* SiI$_3$OCH(CH$_3$)$_2$(ads) → SiI$_2$OCH(CH$_3$)$_2$(ads) + I(ads) on Si-terminated C54-phase TiSi$_2$(111): rev-vdW-DF2 (remark: not checked against measurements) ΔE$_{rxn}$ (species adsorbed separately) -1.26 eV
* α-cristobalite SiO$_2$(101) with OSiMe3 and OH coverages of 2.4 and 2.4 nm⁻², F atom (in C4F6; bonded to C; F-C 1.38 Å; one of 3 alike) of reacted hexafluorobutadiene (turned into C5H3F6 (with CH3 from the slab, on Si)), adsorbed at a surface density of 0.61 × 10¹⁴ per cm²: r2SCAN+rVV10 (remark: one of several forms of this termination; other products may be lower) perpendicular height above the outermost heavy atom of the adsorbate-free substrate -0.4 Å
* the 180° domain wall on (110) in polar orthorhombic (Pca21) Zr0.75Hf0.25O2, a twin that exchanges a and b, by the operation (b,-a,-c), cations ordered with one Hf in each 12-atom cell: LDA on r2SCAN+rVV10 geometries (remark: not checked against measurements; the cell's two walls differ) domain-wall energy 528.1 mJ/m², barrier for the whole wall to move one step, with oxygen staying in its cation tetrahedron 42.4 mJ/m²
* a rearranged form of bare β-Ga2O3(010), after replacing 2.9 O per nm² by 2 Br each, 1.37 nm² cell: r2SCAN+rVV10 (remark: a rebuilt layer, which a real surface needn't reach) change in vacuum level on surface modification, aligned to the potential in the slab interior -0.26 eV
* amorphous InGaZnO4 of low density (5.24 g/cm³), O atom (bonded to 3 In; 3.07 Å from the defect) at an O vacancy holding two H (charge 0; as two H on metals; the missing O was bonded to 2 Ga and 1 Zn; nearest metals Ga at 1.7 Å, Ga at 1.9 Å, Zn at 3.4 Å, In at 3.9 Å and Ga at 4.1 Å): HSE06 on r2SCAN geometries (remark: such values missed their lab check; a learned potential made the glass) ¹⁷O quadrupole coupling C_Q (eQV_zz/h) 4.60 MHz
* the reaction Ru(C2H5)* → Ru* + C2H5* on Ru(10-15): RPBE//rev-vdW-DF2 transition-state energy relative to the adsorbed reactant 0.41 eV
* breakup of a free Mg(SH) molecule into atomic magnesium and SH⁻ on electron capture: r2SCAN-D4//ωB97X-D3(BJ) (remark: not checked against measurements) thermodynamic threshold energy at 0 K 0.03 eV
* BaZnPb (P6$_3$/mmc), r2SCAN-optimized geometry: DFT-HSE06 (remark: its Fermi surface is small, so slight doping could change this greatly) ρλ along the a axis at constant λ 147 ×10⁻¹⁶ Ω m², ρ₀λ product along c (constant mean free path approximation) 387 ×10⁻¹⁶ Ω m², ρλ product (constant mean free path, from the direction-averaged conductivity) 185 ×10⁻¹⁶ Ω m²